Calculated properties

crystal & symmetry & functional & result \\
\hline
Mn2AuGa & I4/mmm & r2SCAN & site magnetic moment (max.) 4.05 μB; saturation magnetization 0.00 T; absolute DOS spin polarization at EF 0.00 %; energy of the lowest non-ferromagnetic order relative to the ferromagnetic state -5 meV per magnetic atom \\
(10-11) RbTiTe2 surface & R-3m & r2SCAN & surface formation energy 0.22 J/m^2 \\
LiBaAs & P-6m2 & HSEsol & calculated smallest direct band-gap energy Eg,dir 1.13 eV; calculated energy gap including spin-orbit interaction 1.11 eV; ρ_calc 4.62 g/cm3; formation energy with respect to competing phases 44 meV per atom \\
AlB8 & Pm & r2SCAN & volume per atom 7.9 Å³/atom \\
Sb2B4O8(C2O4) & P1 & r2SCAN+rVV10 & volume per atom 12.5 Å³/atom \\
Tl2MoO6 & P21/c & r2SCAN & ρ_calc 8.50 g/cm3; formation energy with respect to competing phases -2 meV per atom; atomisation energy per atom 4.35 eV/atom \\
TiRu3O6 & R3 & r2SCAN+U & volume per atom 10.4 Å³/atom \\
BiSc3O6 & P21/m & r2SCAN+rVV10 & ρ_calc 5.77 g/cm3; formation energy with respect to competing phases 82 meV per atom; atomisation energy per atom 6.42 eV/atom \\